When monoclinic Ho3Ni2O9Ta in #14 is calculated with r2SCAN+U (remark: 4f moments left out), the net spin moment is 0.00 Bohr magnetons per atom.
We ran DFT-r2SCAN on tetragonal AgIn4Zn in #97 and found that its plasma frequency anisotropy ωp,mid/ωp,max along the principal axes is 0.98, its total solar absorptance of a smooth, flat surface is 14 %, its daylight transmittance at a film thickness of 10 nm is 14 %, its −Re(ε)/Im(ε) at a wavelength of 633 nm is 1.83, its optical reflectivity at a wavelength of 633 nm is 86 % and its reflectance difference between polarizations at 633 nm is 0 points.
We ran DFT-r2SCAN on rhombohedral Al8C5Mn2 in #166 and found that its shear modulus μ is 83 GPa and its Young's modulus is 203 GPa.
We ran DFT-r2SCAN on trigonal Ba3C6F5 in #156 and found that its net spin moment is 0.00 Bohr magnetons per atom.